First-principles data

When the gas-phase dissociation Hf(NMe2)4 → Hf(NMe2)3 + NMe2 is calculated with r2SCAN-D4//ωB97X-D3(BJ) (remark: not checked against measurements), the BDE(0 K) is 3.84 eV.
We ran PBE0-D3(BJ)//ωB97X-D3(BJ) on the gas-phase dissociation NbMe5 → NbMe4 + CH3 (remark: not checked against measurements) and found that its BDE(0 K) is 1.85 eV.
When the loss of one Fe atom from Fe(C6H6) to give C6H6 in the gas phase is calculated with B2GP-PLYP-D3(BJ)//ωB97X-D3(BJ) (remark: not checked against measurements), the BDE(0 K) is 0.18 eV.
When gas-phase SeCl(SH) fragmentation yielding SeCl and SH is calculated with r2SCAN-D4//ωB97X-D3(BJ) (remark: not checked against measurements), the BDE(0 K) is 2.41 eV.
We ran CCSD(T)//ωB97X-D3(BJ) on the gas-phase dissociation SbH2(iPr) → SbH2 + iPr (remark: not checked against measurements) and found that its BDE(0 K) is 2.13 eV.
We ran CCSD(T)//ωB97X-D3(BJ) on the gas-phase dissociation ZrMe(OMe) → ZrMe + OCH3 (remark: not checked against measurements; a ground state's spin is unsure; spin-contaminated) and found that its BDE(0 K) is 4.98 eV.
We ran r2SCAN-D4//ωB97X-D3(BJ) on the gas-phase dissociation Rh(hfac)(C2H4) → Rh(C2H4) + hfac (hfac: hexafluoroacetylacetonato) (remark: not checked against measurements) and found that its BDE(0 K) is 3.97 eV.
We ran B2GP-PLYP-D3(BJ)//ωB97X-D3(BJ) on the reaction CoH2(g) → CoH(g) + H(g) (remark: not checked against measurements; spin-contaminated; an electronic state is unsure) and found that its BDE(0 K) is 2.85 eV.
We ran B2GP-PLYP-D3(BJ)//ωB97X-D3(BJ) on the reaction SnH3Br(g) → SnH3(g) + Br(g) (remark: not checked against measurements) and found that its BDE(0 K) is 3.41 eV.
We ran CCSD(T)//ωB97X-D3(BJ) on the gas-phase dissociation iPrOH → CH3CH(CH2)OH + H (parent molecule: isopropanol) (remark: not checked against measurements) and found that its BDE(0 K) is 4.34 eV.
When the reaction SiCl3(SH)(g) → SiCl2(SH)(g) + Cl(g) is calculated with B2GP-PLYP-D3(BJ)//ωB97X-D3(BJ) (remark: not checked against measurements), the BDE(0 K) is 4.55 eV.
When the gas-phase dissociation MeN=CH2 → H2CN + CH3 (parent molecule: N-methylmethanimine) is calculated with ωB97M-V//ωB97X-D3(BJ) (remark: not checked against measurements), the BDE(0 K) is 3.07 eV.
We ran ωB97M-V//ωB97X-D3(BJ) on the reaction SbFCl(g) → SbCl(g) + F(g) (remark: not checked against measurements) and found that its BDE(0 K) is 4.35 eV.
When the gas-phase dissociation SnMe3(OPh) → SnMe2(OPh) + CH3 is calculated with r2SCAN-D4//ωB97X-D3(BJ) (remark: not checked against measurements), the BDE(0 K) is 2.63 eV.
We ran r2SCAN-D4//ωB97X-D3(BJ) on the reaction SeO2Cl(g) → SeO2(g) + Cl(g) (remark: not checked against measurements) and found that its BDE(0 K) is 0.94 eV.
We ran B2GP-PLYP-D3(BJ)//ωB97X-D3(BJ) on the gas-phase dissociation RuCpEt(CO)2 → RuEt(CO)2 + Cp (remark: not checked against measurements) and found that its BDE(0 K) is 4.13 eV.